[transition-state theory on optB88-vdW//r²SCAN+rVV10] amorphous SiO2 with 4.1 OH per nm², bis(ethylcyclopentadienyl)ruthenium adsorbed on a full inhibitor layer of bis(dimethylamino)dimethylsilane (bound by SiMe2(NMe2)2 + H* → SiC4H12N* + C2H7N; 2.1 per nm²), less one molecule per cell,, 1.45 nm² cell, gas at 10 Pa (remark: not checked against measurements; one patch of a glass that a learned potential made; the reference layer relaxed to a lower form; the slab has a lower form; with estimated vibrations): log₁₀ of the equilibrium fractional surface coverage of the undissociated molecule at 250 °C, reactions excluded = -2.7
[transition-state theory on rev-vdW-DF2//r²SCAN+rVV10] Si(100)-(2×1), with one NH2 and one H on each dimer, and every NH2 on the same side of the row, aniline adsorbed, 1.18 nm² cell, gas at 10 Pa (remark: not checked against measurements): log₁₀ of the equilibrium fractional surface coverage of the undissociated molecule at 250 °C, reactions excluded = -7.4
[transition-state theory on rev-vdW-DF2//r²SCAN+rVV10] bare Mo(110), MoOCl4 adsorbed on a full inhibitor layer of aniline (bound by aniline → C6H6N* + ½ H2; 2.6 per nm²), less one molecule per cell,, 1.54 nm² cell, gas at 10 Pa (remark: not checked against measurements; with estimated vibrations): log₁₀ of the equilibrium fractional surface coverage of the undissociated molecule at 400 °C, reactions excluded = 0.0
[transition-state theory on r²SCAN+rVV10] non-crystalline HfO2 with 6.7 surface OH groups per square nanometer, tetrakis(tert-butoxo)hafnium adsorbed on a full inhibitor layer of butylphosphonic acid (bound by BuPO3H2 + OH* → PC4H10O3* + H2O; 3.3 per nm²), less one molecule per cell,, 1.19 nm² supercell, gas pressure 10 Pa (remark: not checked against measurements; crowded by its periodic images; one patch of a glass that a learned potential made; with estimated vibrations): log₁₀ of the equilibrium fractional surface coverage of the undissociated molecule at 250 °C, reactions excluded = -5.7
[transition-state theory on optB88-vdW//r²SCAN+rVV10] W(110) (clean surface), tetrakis(dimethylamido)molybdenum adsorbed on a full inhibitor layer of (dimethylamino)trimethylsilane (bound by SiMe3(NMe2) → SiC5H14N* + ½ H2; 2.0 per nm²), less one molecule per cell,, 1.48 nm² supercell, gas pressure 10 Pa (remark: not checked against measurements; with estimated vibrations): log₁₀ of the equilibrium fractional surface coverage of the undissociated molecule at 250 °C, reactions excluded = 0.0
[transition-state theory on ωB97M-V//r²SCAN+rVV10] amorphous Si3N4 surface with 4.3 NH2 nm⁻² and 4.3 NH nm⁻², HfCl4 adsorbed on a full inhibitor layer of pivalic acid (bound by tBuCOOH + NH2* → C5H9O2* + NH3; 3.4 per nm²), less one molecule per cell,, 1.16 nm² supercell, gas pressure 10 Pa (remark: not checked against measurements; one patch of a glass that a learned potential made; the slab has a lower form; with estimated vibrations): log₁₀ of the equilibrium fractional surface coverage of the undissociated molecule at 250 °C, reactions excluded = 0.0
[transition-state theory on r²SCAN+rVV10] Ru(0001) (clean surface), NH3 adsorbed on a full inhibitor layer of bis(dimethylamino)dimethylsilane (bound by SiMe2(NMe2)2 → SiC6H17N2* + ½ H2; 1.9 per nm²), 1.57 nm² supercell, gas pressure 10 Pa (remark: this method missed its lab check on layers' densities and losses; the reference surface relaxed to a lower form): log₁₀ of the equilibrium fractional surface coverage of the undissociated molecule at 250 °C, reactions excluded = -7.4
[transition-state theory on optB88-vdW//r²SCAN+rVV10] non-crystalline Al2O3 with 7.2 surface OH groups per square nanometer, MoOF4 adsorbed on a full inhibitor layer of bis(dimethylamino)dimethylsilane (bound by SiMe2(NMe2)2 + H* → SiC4H12N* + C2H7N; 1.8 per nm²), 1.11 nm² supercell, gas pressure 10 Pa (remark: not checked against measurements; one patch of a glass that a learned potential made; the slab has a lower form; with estimated vibrations): log₁₀ of the equilibrium fractional surface coverage of the undissociated molecule at 400 °C, reactions excluded = -3.8
[transition-state theory on r²SCAN+rVV10] amorphous Ta2O5 with 4.7 OH per nm², bis(ethylbenzene)molybdenum adsorbed, 1.27 nm² cell, gas at 10 Pa (remark: not checked against measurements; crowded by its periodic images; one patch of a glass that a learned potential made; the slab has a lower form): log₁₀ of the equilibrium fractional surface coverage of the undissociated molecule at 250 °C, reactions excluded = -2.0
[transition-state theory on r²SCAN+rVV10] Cu(110) (clean surface), butanethiol adsorbed, 1.08 nm² supercell, gas pressure 10 Pa: log₁₀ of the equilibrium fractional surface coverage of the undissociated molecule at 250 °C, reactions excluded = -0.6
[transition-state theory on r²SCAN+rVV10] Co(0001) (clean surface), MoCl5 adsorbed on a full inhibitor layer of acetic acid (bound by AcOH → C2H3O2* + ½ H2; 6.8 per nm²), 1.47 nm² supercell, gas pressure 10 Pa (remark: not checked against measurements; each molecule is taken to wait as the bound ion; the adsorbed precursor is ionized, so this holds only at about one per cell; with estimated vibrations): log₁₀ of the equilibrium fractional surface coverage of the undissociated molecule at 400 °C, reactions excluded = -0.6
[transition-state theory on HSE06-D3(BJ)//r²SCAN+rVV10] amorphous MoO3 with 4.1 OH/nm² (model of the native oxide on Mo), 3-hexyne adsorbed, 1.46 nm² supercell, gas pressure 10 Pa (remark: not checked against measurements; one patch of a glass that a learned potential made): log₁₀ of the equilibrium fractional surface coverage of the undissociated molecule at 250 °C, reactions excluded = -7.0